Computed values

r²SCAN gives tetragonal TbMn4Al8 in #139 an orbital-resolved DOS at EF for Tb 5d (eV⁻¹ per Tb atom) of 0.29, an orbital-resolved DOS at EF for Mn 3d (eV⁻¹ per Mn atom) of 0.52 and an orbital-resolved DOS at EF for Al 3p (eV⁻¹ per Al atom) of 0.12.

r²SCAN gives CaY3Ga2 in Pmc21 an orbital-resolved DOS at EF for Ca 3d (eV⁻¹ per Ca atom) of 0.21, an orbital-resolved DOS at EF for Y 4d (eV⁻¹ per Y atom) of 0.69, an orbital-resolved DOS at EF for Ga 4s (eV⁻¹ per Ga atom) of 0.010 and an orbital-resolved DOS at EF for Ga 4p (eV⁻¹ per Ga atom) of 0.17.

r²SCAN predicts that hexagonal Ti6CuGa2 in #189 has an orbital-resolved DOS at EF for Ti 3d (eV⁻¹ per Ti atom) of 0.81, an orbital-resolved DOS at EF for Cu 3d (eV⁻¹ per Cu atom) of 0.11, an orbital-resolved DOS at EF for Ga 4s (eV⁻¹ per Ga atom) of 0.007 and an orbital-resolved DOS at EF for Ga 4p (eV⁻¹ per Ga atom) of 0.17.

r²SCAN gives tetragonal Hf3Mn2Ni in #123 an orbital-resolved DOS at EF for Hf 5d (eV⁻¹ per Hf atom) of 0.20, an orbital-resolved DOS at EF for Mn 3d (eV⁻¹ per Mn atom) of 0.83 and an orbital-resolved DOS at EF for Ni 3d (eV⁻¹ per Ni atom) of 0.18.

r²SCAN predicts that trigonal ThMgPd2Ge2 in #164 has an orbital-resolved DOS at EF for Th 6d (eV⁻¹ per Th atom) of 0.85, an orbital-resolved DOS at EF for Th 5f (eV⁻¹ per Th atom) of 0.26, an orbital-resolved DOS at EF for Pd 4d (eV⁻¹ per Pd atom) of 0.31, an orbital-resolved DOS at EF for Ge 4s (eV⁻¹ per Ge atom) of 0.024 and an orbital-resolved DOS at EF for Ge 4p (eV⁻¹ per Ge atom) of 0.52.

r²SCAN gives YScAu in P-62m an orbital-resolved DOS at EF for Y 4d (eV⁻¹ per Y atom) of 0.54, an orbital-resolved DOS at EF for Sc 3d (eV⁻¹ per Sc atom) of 0.77 and an orbital-resolved DOS at EF for Au 5d (eV⁻¹ per Au atom) of 0.052.

r²SCAN predicts that cubic Hf4Pd7Ga6 in #229 has an orbital-resolved DOS at EF for Hf 5d (eV⁻¹ per Hf atom) of 1.00, an orbital-resolved DOS at EF for Pd 4d (eV⁻¹ per Pd atom) of 0.33, an orbital-resolved DOS at EF for Ga 4s (eV⁻¹ per Ga atom) of 0.061 and an orbital-resolved DOS at EF for Ga 4p (eV⁻¹ per Ga atom) of 0.22.

r²SCAN gives orthorhombic CaAg2ZnGa in #44 an orbital-resolved DOS at EF for Ca 3d (eV⁻¹ per Ca atom) of 0.42, an orbital-resolved DOS at EF for Ag 4d (eV⁻¹ per Ag atom) of 0.049, an orbital-resolved DOS at EF for Zn 3d (eV⁻¹ per Zn atom) of 0.009, an orbital-resolved DOS at EF for Ga 4s (eV⁻¹ per Ga atom) of 0.066 and an orbital-resolved DOS at EF for Ga 4p (eV⁻¹ per Ga atom) of 0.68.

r²SCAN gives hexagonal HfTiInC in #187 an orbital-resolved DOS at EF for Hf 5d (eV⁻¹ per Hf atom) of 0.36, an orbital-resolved DOS at EF for Ti 3d (eV⁻¹ per Ti atom) of 0.48, an orbital-resolved DOS at EF for In 5s (eV⁻¹ per In atom) of 0.030, an orbital-resolved DOS at EF for In 5p (eV⁻¹ per In atom) of 0.10 and an orbital-resolved DOS at EF for C 2p (eV⁻¹ per C atom) of 0.024.

r2SCAN+rVV10 predicts that monoclinic PtRhS4 in #12 has an orbital-resolved DOS at EF for Pt 5d (eV⁻¹ per Pt atom) of 0.11, an orbital-resolved DOS at EF for Rh 4d (eV⁻¹ per Rh atom) of 0.37 and an orbital-resolved DOS at EF for S 3p (eV⁻¹ per S atom) of 0.26.

r²SCAN predicts that tetragonal Y3C4 in #128 has an orbital-resolved DOS at EF for Y 4d (eV⁻¹ per Y atom) of 0.29 and an orbital-resolved DOS at EF for C 2p (eV⁻¹ per C atom) of 0.13.

r²SCAN predicts that BaSr3Mg in C2/m has an orbital-resolved DOS at EF for Ba 5d (eV⁻¹ per Ba atom) of 1.14 and an orbital-resolved DOS at EF for Sr 4d (eV⁻¹ per Sr atom) of 0.85.